Simulation summary

At the LDA level, BaVNiAs2 [I-4m2] (spins up-up-down) shows a magnetic moment of 0.1 μ_B/atom.

At the TASK level, the Pt-Ni compound PtNi4 [#139] shows a magnetic moment of 0.7 μ_B/atom.

At the r2SCAN level, BaCoO2 [Cmme] (-0.75% biaxial strain in the (010) plane) shows a magnetic moment of 0.0 μ_B/atom.

At the BLYP level, Sc2Ti2CdSb [I4mm] shows a magnetic moment of 0.2 μ_B/atom.

At the LDA level, lead ruthenium tantalum oxide (Pb2RuTaO6) [#123] shows a magnetic moment of 0.0 μ_B/atom.

According to vdW-DF2, AuNi2IO6 [#146] (remark: doubtful: the cells may be in different spin or electronic states, so their differences needn't come from the stated change) has a magnetic moment of 0.2 μ_B/atom.

According to HISS, the Ni-Cu compound Ni3Cu [#59] has a magnetic moment of 0.7 μ_B/atom.

According to HSE06, Nb2MoReTe8 [P3m1] has a magnetic moment of 0.2 μ_B/atom.

At the PBEsol level, VPdSi [Pnma] shows a magnetic moment of 0.2 μ_B/atom.

According to r2SCAN, GdSbSO2 [#8] has a magnetic moment of 1.4 μ_B/atom.

According to PBEsol, the U-Au-Cu compound UAuCu4 [#216] (remark: doubtful: a reported test of magnetic order or of stability may not show what is said of it) has a magnetic moment of 0.2 μ_B/atom.

At the r2SCAN+rVV10 level, the Pd-Pt-Ni compound Pd3PtNi6 [#6] (Pm order with 18% unlike pairs) shows a magnetic moment of 0.6 μ_B/atom.